formula & space group & system & theory & remark & result \\
\hline
C4 Ge1 Sn1 Ta4 & P3m1, trigonal & sheared by +3.38% between the [11$\bar{2}$0] and [1$\bar{1}$00] axes & MACE-MPA-0 (machine-learned potential) & - & energy relative to the unstrained cell 1.061 meV/atom; shear stress 0.643 GPa \\
Al2 Ga1 In1 O6 & R3, rhombohedral & (10$\bar{1}$0) biaxial strain, ε = -1% & PBE & - & energy relative to the unstrained cell 2.395 meV/atom; mean in-plane stress, positive in tension -3.524 GPa \\
Al2 As1 P1 & P3m1, trigonal & -3% [0001] uniaxial strain, lateral dimensions fixed & PBEsol & - & energy relative to the unstrained cell 10.24 meV/atom; uniaxial stress, positive in tension -4.999 GPa \\
Al1 Ga1 In2 O6 & R3, rhombohedral & (0001) biaxial strain, ε = -4.5% & PBEsol & - & energy relative to the unstrained cell 58.68 meV/atom; mean in-plane stress, positive in tension -19.54 GPa \\
B1 La1 N2 & P$\bar{1}$, triclinic & +3% biaxial strain in (010), no Poisson relaxation & MACE-MPA-0 (machine-learned potential) & - & energy relative to the unstrained cell 20.71 meV/atom; mean in-plane stress, positive in tension 7.976 GPa \\
O8 Sc1 Ta2 Y1 & P2, monoclinic & +1.5% biaxial strain in (010), no Poisson relaxation & r2SCAN & doubtful & energy relative to the unstrained cell 6.732 meV/atom \\
K3W4O12 & Im-3m & -1% uniaxial strain along [001] & PET-MAD-S 1.6 (machine-learned potential) & - & energy relative to the unstrained cell 1.527 meV/atom; uniaxial stress, positive in tension -3.984 GPa \\
Mg1 O1 & R$\bar{3}$m, rhombohedral & (0001) biaxial strain, ε = +1.5% & rigid-ion Morse (force field) & - & energy relative to the unstrained cell 4.699 meV/atom; mean in-plane stress, positive in tension 5.093 GPa \\
Ge3 Si2 Sn3 & P3m1, trigonal & (11$\bar{2}$0) biaxial strain, ε = +0.5% & SevenNet-0 (machine-learned potential) & - & energy relative to the unstrained cell 0.290 meV/atom; mean in-plane stress, positive in tension 0.339 GPa \\
Hf1 Ir2 Si4 Ti1 & Pm, monoclinic & under uniaxial strain of -1% in the [010] direction & PET-MAD-S 1.6 (machine-learned potential) & - & energy relative to the unstrained cell 0.298 meV/atom; uniaxial stress, positive in tension -0.644 GPa \\
Ge1 N8 Sn5 & F$\bar{4}$3m, cubic & under uniaxial strain of +1.5% in the [001] direction & PBEsol & - & energy relative to the unstrained cell 1.709 meV/atom; uniaxial stress, positive in tension 3.019 GPa \\
rhombohedral BiFeO$_3$ & R3c, rhombohedral & (0001) biaxial strain, ε = -1.5% & PET-OMat-S (machine-learned potential) & not the ground state & energy relative to the unstrained cell 5.371 meV/atom; mean in-plane stress, positive in tension -4.491 GPa \\